Computed values

Sc3Bi2Se (Fddd) was studied in r2SCAN meta-GGA, where its states at the Fermi level equals 0.44 per eV per atom.
Within r2SCAN meta-GGA, Sc2ZnIn2 (Amm2, No. 38) is found to have a states at the Fermi level of 0.51 per eV per atom.
Sc2Rh5B2P (P4/mbm) was studied in r2SCAN meta-GGA, where its states at the Fermi level equals 0.26 per eV per atom.
B20 TcSi was studied in r2SCAN meta-GGA, where its states at the Fermi level equals 0.68 per eV per atom.
Within r2SCAN meta-GGA, Sc2Zr4Sn3C3 (C2/c, No. 15) is found to have a states at the Fermi level of 0.33 per eV per atom.
TbCo2In (Pmma, No. 51) was studied in r2SCAN meta-GGA, where its states at the Fermi level equals 0.57 per eV per atom.
Within r2SCAN meta-GGA, TiNb4Zn (P4/mmm, No. 123) is found to have a states at the Fermi level of 1.28 per eV per atom.
La6GeAs3Cl2 (C2/m, No. 12) was studied in r2SCAN+rVV10, where its states at the Fermi level equals 0.43 per eV per atom.
Ni3Pt2Ga2 (C2/m) was studied in r2SCAN meta-GGA, where its states at the Fermi level equals 0.62 per eV per atom.
ScTe2 (Immm, No. 71) was studied in r2SCAN+rVV10, where its states at the Fermi level equals 0.28 per eV per atom.
NbO (Pm-3m, No. 221) was studied in r2SCAN meta-GGA, where its states at the Fermi level equals 0.35 per eV per atom.
Fe6Sn23 (Fm-3m, No. 225) was studied in r2SCAN meta-GGA, where its states at the Fermi level equals 0.55 per eV per atom.